Simulation summary

r²SCAN gives La2Co5NiCu4 in Cmmm (remark: doubtful: the average over energy may be far from the value at the Fermi level itself, and can even change the other way) a density of states within about 0.4 eV of the Fermi level of 0.566 states/eV per atom.